1. Hf2MnRh [P4/mmm]: SevenNet-l3i5 (machine-learned potential) bulk modulus 151 GPa
2. ZrAuGa2 [P4/mmm]: PET-OMat-S (machine-learned potential) elastic constant C44 50.38 GPa, Poisson's ratio (Hill average) 0.313, longitudinal speed of sound in a polycrystal 4.105 km/s, transverse speed of sound in a polycrystal 2.141 km/s, elastic Debye temperature 273.0 K
3. CaAg2SiSe2S2 [C2]: TM energy of formation -0.76 eV per atom
4. W2N (ditungsten nitride) [P6_3/mmc], (10-10) plane strained biaxially by +4.5%: hybrid DFT (HSE06) (remark: without LO-TO splitting) top optical phonon 516 cm⁻¹